First-principles data

PBEsol on HSE06 geometries predicts that the (C_{O}–Nb_{Zr}) defect complex in monoclinic zirconium dioxide (charge -2, spin 1/2, on the O site with 4 Zr at a mean 2.21 Å, about C1 symmetry, nucleus: Zr with 7 O at 2.06 to 2.27 Å, 3.46 Å from the atom with the most spin) (remark: hardly checked against measurements for such a metal; the isotropic part is numerically unsure by about 3 MHz; the isotropic part lacks core polarization) has an a_iso(⁹¹Zr) of -7.20 MHz.